{"formula": "CoFeO(AsO4)", "sg": "C2/c, no. 15", "xc": "PBE+U", "volume [Å³/atom]": 12.3}
{"formula": "CeIrCd2", "sg": "Cmcm, no. 63", "xc": "r²SCAN", "largest atomic moment [μB]": 0.54, "magnetisation [T]": 0.00, "size of the spin polarisation at Fermi level [%]": 0.0, "lead of parallel spins over the best other order [meV per magnetic atom]": -4}
{"formula": "RbKMnAl4O9", "sg": "C2/m, no. 12", "xc": "r2SCAN+U", "net magnetic moment [μB/atom]": 0.00}
{"formula": "Zr8Ti", "sg": "P-62m", "xc": "r²SCAN", "volume [Å³/atom]": 22.5}
{"formula": "TiFeRh2", "sg": "Fm-3m, no. 225", "xc": "PBE", "volume [Å³/atom]": 14.2}
{"formula": "CuReN2", "sg": "P63/mmc", "xc": "r²SCAN", "density [g/cm³]": 10.79, "cohesive energy [eV/atom]": 5.38}
{"formula": "FeB3", "sg": "C2/m", "xc": "r²SCAN", "density [g/cm³]": 4.94, "energy above competing phases [meV/atom]": 41, "cohesive energy [eV/atom]": 5.90, "states at Fermi level [per eV per atom]": 0.27}
{"formula": "ReNi2", "sg": "P63/mmc, no. 194", "xc": "r²SCAN", "volume [Å³/atom]": 11.6}